DFT results

Formula, Symmetry, Case, Method, Remark, Energy relative to the Cm order with 44% unlike pairs [meV/atom]
Cd₂SSe, Cm, Cm order with 50% unlike pairs, Stillinger-Weber (force field), -, -0.735
InGa₂Sb₃, Cm, -, SevenNet-0 (machine-learned potential), -, 1.372
MgZn2O3, Cm, Cm order with 39% unlike pairs, rVV10, doubtful: it includes the strain energy of another functional's geometry, 0.672
Ga₃PAs₂, Cm, Cm order with 50% unlike pairs, GGA-PBEsol, -, -1.755
GaAl₂N₃, Cm, Cm order with 39% unlike pairs, PET-OMat-S (machine-learned potential), -, -0.378